According to r2SCAN on r2SCAN+rVV10 geometries, an Al atom (bonded to 3 N, and to O of the surface) of intact adsorbed Al(NMe2)3 on a-Al2O3 (7.2 OH/nm²) (surface concentration Γ = 0.90 nm⁻²) (remark: one small patch, and a learned potential made the glass; the surface is metastable, as it has a lower form; at best metastable, as a reacted form is lower; a bond of the surface opens) has a Bader charge of Al (ground state) of 2.42 e, a Bader charge of Al (with the core hole, counting its charge) of 2.73 e and an adsorbate's gain of Bader electrons with the core hole (which overstates the charge transfer) of 0.17.

At the r2SCAN on r2SCAN+rVV10 geometries level, a surface Al atom (bonded to 3 N, and to S of the adsorbate; level with the adsorbate-free surface's top heavy atom; Al-N 1.85 to 1.91 Å, Al-adsorbate S 2.39 Å) beside reacted EtSH (split into C2H5S (on Al) and H (on N)) on clean AlN(10-10) surface (surface concentration Γ = 1.08 nm⁻²) (remark: other products may be lower) shows a Bader charge of Al (ground state) of 2.37 e and a Bader charge of Al (with the core hole, counting its charge) of 2.46 e.

According to r2SCAN on r2SCAN+rVV10 geometries, a surface Al atom (bonded to 6 Ru and 4 Al, and to Cl of the adsorbate; level with the adsorbate-free surface's top heavy atom; one of 2 alike) beside reacted SnCl4 (split into Cl2Sn (on Ru) and 2 × Cl (on Al and Ru)) on clean RuAl(110) surface (surface concentration Γ = 1.00 nm⁻²) (remark: other products may be lower) has a Bader charge of Al (ground state) of 1.93 e and a Bader charge of Al (with the core hole, counting its charge) of 0.60 e.